Computed values

## rhombohedral Rb$_2$K$_3$InPb$_8$ (R$\bar{3}$m, No. 166)
r²SCAN shifted to the HSE06 gap results
refractive index in the long-wavelength limit: 5.94
electronic contribution to the dielectric constant: 35.2
RI at 589 nm: 2.41
Δn(λ → ∞): 2.042
refractive-index anisotropy at 589 nm: 1.397
direct optical absorption onset E$_{onset}$ at 1 μm⁻¹: 0.36 eV

## trigonal InZrTaO$_6$ (P$\bar{3}$1c, No. 163)
r²SCAN shifted to the HSE06 gap results
refractive index in the long-wavelength limit: 2.08
electronic contribution to the dielectric constant: 4.33
RI at 589 nm: 2.13
Δn(λ → ∞): 0.142
refractive-index anisotropy at 589 nm: 0.151
V-number: 33

## orthorhombic CsCeF$_5$ (Immm, No. 71)
r²SCAN shifted to the HSE06 gap results
refractive index in the long-wavelength limit: 1.41
electronic contribution to the dielectric constant: 1.99
RI at 589 nm: 1.42
Δn(λ → ∞): 0.069
refractive-index anisotropy at 589 nm: 0.075
V-number: 46

## orthorhombic CsPbBr3 (Pnma)
r²SCAN+rVV10 shifted to the HSE06 gap results
refractive index in the long-wavelength limit: 2.00
electronic contribution to the dielectric constant: 3.99
RI at 589 nm: 2.07
Δn(λ → ∞): 0.054
refractive-index anisotropy at 589 nm: 0.063
V-number: 18

## inverse spinel magnesium orthostannate (Imma, No. 74)
r²SCAN shifted to the HSE06 gap results
refractive index in the long-wavelength limit: 1.77
electronic contribution to the dielectric constant: 3.12
RI at 589 nm: 1.79
Δn(λ → ∞): 0.039
refractive-index anisotropy at 589 nm: 0.041
V-number: 44

## InCrO4Cl (C2/m)
r²SCAN shifted to the HSE06 gap results
refractive index in the long-wavelength limit: 1.99
electronic contribution to the dielectric constant: 3.97
RI at 589 nm: 2.08
Δn(λ → ∞): 0.037
refractive-index anisotropy at 589 nm: 0.044
V-number: 15

## monoclinic Cs$_2$CaThTe$_4$ (P2/m, No. 10)
r²SCAN+rVV10 shifted to the HSE06 gap results
refractive index in the long-wavelength limit: 2.40
electronic contribution to the dielectric constant: 5.77
RI at 589 nm: 2.67
Δn(λ → ∞): 0.107
refractive-index anisotropy at 589 nm: 0.184
direct optical absorption onset E$_{onset}$ at 1 μm⁻¹: 2.58 eV

## CsNa3P4O12·4H2O (Imm2)
r²SCAN shifted to the HSE06 gap results
refractive index in the long-wavelength limit: 1.50
electronic contribution to the dielectric constant: 2.24
RI at 589 nm: 1.51
Δn(λ → ∞): 0.022
refractive-index anisotropy at 589 nm: 0.022
V-number: 80

## monoclinic BaCo$_2$Sn$_4$O$_{11}$ (C2/c, No. 15)
r²SCAN+U shifted to the HSE06 gap results
refractive index in the long-wavelength limit: 1.97
electronic contribution to the dielectric constant: 3.90
RI at 589 nm: 2.02
Δn(λ → ∞): 0.055
refractive-index anisotropy at 589 nm: 0.059
direct optical absorption onset E$_{onset}$ at 1 μm⁻¹: 3.71 eV

## hexagonal BeMoN$_2$ (P6$_3$mc, No. 186)
r²SCAN shifted to the HSE06 gap results
refractive index in the long-wavelength limit: 3.22
electronic contribution to the dielectric constant: 10.4
RI at 589 nm: 3.53
Δn(λ → ∞): 0.551
refractive-index anisotropy at 589 nm: 0.795
direct optical absorption onset E$_{onset}$ at 1 μm⁻¹: 2.38 eV

## orthorhombic Na$_2$BaNb$_2$O$_7$ (Imm2, No. 44)
r²SCAN shifted to the HSE06 gap results
refractive index in the long-wavelength limit: 2.03
electronic contribution to the dielectric constant: 4.10
RI at 589 nm: 2.08
Δn(λ → ∞): 0.070
refractive-index anisotropy at 589 nm: 0.078
V-number: 26

## tetragonal Na$_2$CaUS$_4$ (I$\bar{4}$m2, No. 119)
r²SCAN shifted to the HSE06 gap results
refractive index in the long-wavelength limit: 2.15
electronic contribution to the dielectric constant: 4.63
RI at 589 nm: 2.25
Δn(λ → ∞): 0.026
refractive-index anisotropy at 589 nm: 0.029
direct optical absorption onset E$_{onset}$ at 1 μm⁻¹: 2.72 eV

## orthorhombic LaTeI (Pmmn, No. 59)
r²SCAN+rVV10 shifted to the HSE06 gap results
refractive index in the long-wavelength limit: 2.41
electronic contribution to the dielectric constant: 5.79
RI at 589 nm: 2.66
Δn(λ → ∞): 0.198
refractive-index anisotropy at 589 nm: 0.347
direct optical absorption onset E$_{onset}$ at 1 μm⁻¹: 2.87 eV

## TmAlS3 (Ama2)
r²SCAN+rVV10 shifted to the HSE06 gap results
refractive index in the long-wavelength limit: 2.18
electronic contribution to the dielectric constant: 4.74
RI at 589 nm: 2.27
Δn(λ → ∞): 0.078
refractive-index anisotropy at 589 nm: 0.090
V-number: 18

## NbMn2P12 (C2/c)
r²SCAN shifted to the HSE06 gap results
refractive index in the long-wavelength limit: 4.05
electronic contribution to the dielectric constant: 16.4
RI at 589 nm: 4.28
Δn(λ → ∞): 0.097
refractive-index anisotropy at 589 nm: 0.122
direct optical absorption onset E$_{onset}$ at 1 μm⁻¹: 1.25 eV

## monoclinic AgHgI (Pm, No. 6)
r²SCAN+rVV10 shifted to the HSE06 gap results
refractive index in the long-wavelength limit: 3.05
electronic contribution to the dielectric constant: 9.31
RI at 589 nm: 3.51
Δn(λ → ∞): 0.309
refractive-index anisotropy at 589 nm: 0.730
direct optical absorption onset E$_{onset}$ at 1 μm⁻¹: 1.09 eV